Simulation summary

Formula	Symmetry	System	Functional	Remark	Result
platinum dialuminide	Fm-3m	CaF2 structure, [100] tensile test at a constant negative hydrostatic pressure of magnitude 2 GPa, other stresses relaxed, stress and strain zeroed at that pressure	DFT-r2SCAN	not checked against measurements; approximate; only a few wavevectors were tested	σ_true at first loss of stability (elastic instability) 7.66 GPa; tensile engineering strain at first instability 9.4 %
purple plague	Fm-3m	cubic fluorite, shear plane (001), shear direction [110], all other σij = 0	DFT-r2SCAN	not checked against measurements; approximate; only a few wavevectors were tested	σ_true at first loss of stability (elastic instability) 7.75 GPa; engineering shear strain at the onset of instability 13.7 %